{"formula": "Al2Ga2SbAs3", "sg": "R3m, No. 160", "xc": "WC", "remark": "doubtful: it includes the strain energy of another functional's geometry", "mixing enthalpy with respect to R3m GaAlSb2 and R3m GaAlAs2 [meV atom⁻¹]": 17.77}